Calculations on Ti6MnCo [I4/mmm, tetragonal] (at a pressure of 3 GPa) with r2SCAN meta-GGA yield a density of states within about 0.2 eV of the Fermi level of 1.076 states/eV per atom.

Calculations on LiZn2GaS4 [I-42m] with MACE-MPA-0+D3(BJ) (machine-learned potential) yield an elastic constant C44 of 42.60 GPa, a Poisson's ratio (Hill average) of 0.319, a longitudinal speed of sound in a polycrystal of 5.371 km/s, a transverse speed of sound in a polycrystal of 2.769 km/s and an elastic Debye temperature of 342.8 K.

With DFT-LDA, we obtain for AuGaSTe [R3m] (on the lattice of InGaSTe) a computed band gap of 0.00 eV.

Calculations on Na2SrSe2 [P-3m1, trigonal] with MACE-MPA-0+D3(BJ) (machine-learned potential) yield a bulk modulus of 36 GPa.

With AM05, we obtain for copper molybdate [P2/c, monoclinic] (remark: doubtful: it includes the strain energy of another functional's geometry) a formation energy of -1.43 eV per atom. In experiments on CuMoO4 (P-1), the formation enthalpy is -225 kcal/mol (298 K).

Calculations on ScZrP2 [R-3m] (-2.4% uniaxial strain along [0001]) with PET-MAD-S 1.6 (machine-learned potential) yield an energy relative to the unstrained cell of 4.200 meV/atom and a uniaxial stress, positive in tension of -2.890 GPa.

Calculations on Pb3HgS2Se2 [R3m, rhombohedral] with r2SCAN meta-GGA yield a formation energy of -0.51 eV per atom.

Calculations on CaSbAsO6 [P312] with vdW-DF yield a mean electron effective mass of 0.43 electron masses.